Computed values

* HfZrSi<sub>2</sub>O<sub>8</sub> (I-4m2, No. 119), neutral vacant O site (Va<sub>O</sub>) (site 1 of 2), vs. pure elements, 36 atoms/cell: PBE defect formation enthalpy ΔH<sub>f</sub> 5.6 eV
* YScN2 (P4/nmm), (100) surface, 10.1 Å film: vdW-DF-cx VBM depth below vacuum 3.1 eV
* SnSSe (P3m1, No. 156): PBE+D3(BJ) unit cell dimension a 3.749 Å, lattice parameter c 11.83 Å
* AsSbSTe<sub>2</sub> (R3m, No. 160), nanosheet, 3L: PBE+D3 (remark: doubtful) VBM depth below vacuum 4.5 eV
* AlB2-type ZrB<sub>2</sub>, (11-20)-oriented surface, film thickness 4.7 Å: LDA (remark: doubtful: the k-mesh, or the interpolation on it, may be too coarse) D(E) averaged from about 0.2 eV below to about 0.2 eV above E<sub>F</sub> 0.362 states/eV per atom
* InGaPAs (R3m, No. 160), (11-20)-oriented surface, film thickness 10.4 Å: PBEsol+D3(BJ) (remark: doubtful: it includes the strain energy of another functional's geometry) surface formation energy 0.9 J/m²
* CdZn5O6 (P3m1), neutral O vacancy (site 6 of 6), 36-atom cell, from the pure elements: optB88-vdW (remark: doubtful: it includes the strain energy of another functional's geometry) defect formation enthalpy ΔH<sub>f</sub> 4.9 eV
* Sb2SeTe2 (R3m), sheet, 1 layer: r2SCAN+D4 (remark: doubtful) VBM depth below vacuum 5.0 eV
* Sn<sub>2</sub>GeSi (R3m, No. 160): PBE+D3(BJ) calculated band gap 0.0 eV
* GdPd2P2 (I4/mmm): PBE volume 17 Å³/atom
* MoAl<sub>12</sub> (Im-3, No. 204): LDA D(E) averaged from about 0.4 eV below to about 0.4 eV above E<sub>F</sub> 0.331 states/eV per atom
* B20 MnSi, (001)-oriented surface, film thickness 4.5 Å: BLYP D(E) averaged from about 0.2 eV below to about 0.2 eV above E<sub>F</sub> 0.641 states/eV per atom, spin polarisation near the Fermi level -25.48 %, largest atomic spin magnetic moment 2.880 μ_B
* orthorhombic OsB<sub>2</sub>, neutral vacant B site (Va<sub>B</sub>), 24-atom host supercell: LDA D(E) averaged from about 0.4 eV below to about 0.4 eV above E<sub>F</sub> 0.189 states/eV per atom
* Li<sub>3</sub>Al<sub>2</sub>GaO<sub>6</sub> (C2/m, No. 12), neutral vacant O site (Va<sub>O</sub>) (site 2 of 2), 48-atom host supercell: PBEsol calculated widest band gap in the vicinity of the Fermi level 3.651 eV, calculated energy of the lowest unoccupied state relative to the highest occupied state 3.651 eV
* Hf<sub>3</sub>TiN<sub>4</sub> (Pm-3m, No. 221), Zr substitutional on Ti (Zr<sub>Ti</sub>), 1-in-4 replacement: PBE substitutional energy -0.1 eV
* BiSbTe<sub>3</sub>, neutral Sb-on-Te antisite defect (Sb<sub>Te</sub>) (next to 4 Bi and 2 Sb) in a sheet, 20-atom host supercell: SCAN E<sub>vac</sub> − E<sub>F</sub> 5.1 eV